Q: What does r2SCAN meta-GGA give for Pt3Ta2Se8 (Pbam)?
A: The effective hole mass along the crystallographic c axis is 1.9 m_0, the hole effective mass along [100] is 2.2 m_0 and the mh* (∥ b) is 2.3 m_0.

Task: estimate the r2SCAN meta-GGA result for La3Ga5SiO14 (P3).
Answer: in-plane (ab) hole effective mass 20 m_0 and effective hole mass along the crystallographic c axis 2.7 m_0

Task: estimate the r2SCAN+rVV10 result for IrHg2Br8 (C2/m).
Answer: hole eff. mass (18° from ab-plane normal) 2.0 m_0, effective mass of holes at 18° to the a-axis 3.3 m_0 and mh* (∥ b) 6.0 m_0

Task: estimate the r2SCAN+U+rVV10 result for MnPbKBr6 (P-31c).
Answer: in-plane (ab) hole effective mass 10 m_0 and effective hole mass along the crystallographic c axis 11 m_0

Task: estimate the r2SCAN+rVV10 result for SrB2Se4 (R-3).
Answer: in-plane (ab) hole effective mass 3.1 m_0 and effective hole mass along the crystallographic c axis 0.96 m_0

Q: What does r2SCAN meta-GGA give for Pu3AgCs2O12 (R-3m)?
A: The in-plane (ab) hole effective mass is 18 m_0 and the effective hole mass along the crystallographic c axis is 5.0 m_0.

Q: What does r2SCAN+rVV10 give for Sm2TmIn3Se6 (C2/m)?
A: The out-of-plane hole effective mass (⊥ ab) is 0.13 m_0, the hole effective mass along [100] is 0.36 m_0 and the mh* (∥ b) is 0.37 m_0.

Q: What does r2SCAN meta-GGA give for CaAg2C2O6 (R-3)?
A: The in-plane (ab) hole effective mass is 5.1 m_0 and the effective hole mass along the crystallographic c axis is 12 m_0.

Task: estimate the r2SCAN+rVV10 result for Tl2MnCrS4 (Fddd).
Answer: hole effective mass along [100] 2.5 m_0, effective hole mass along the crystallographic c axis 5.9 m_0 and mh* (∥ b) 11 m_0

Task: estimate the r2SCAN+rVV10 result for C7H9N3O2 (P-1).
Answer: hole mass along an axis tilted 5° from [1−10] 3.1 m_0 and valence-band hole effective mass at an angle of 19° to c 49 m_0

Q: What does r2SCAN+U give for FeCu3BiY2Sr3O12 (Amm2)?
A: The hole effective mass along [100] is 0.45 m_0 and the mh* (∥ b) is 0.46 m_0.

Task: estimate the r2SCAN meta-GGA result for WSnSrO6 (P-31c).
Answer: in-plane (ab) hole effective mass 7.3 m_0 and effective hole mass along the crystallographic c axis 5.4 m_0